Computed values

- half-Heusler ScNiSb, (110) face, thickness t = 12.8 Å: HSE06 CBM depth below vacuum 3.5 eV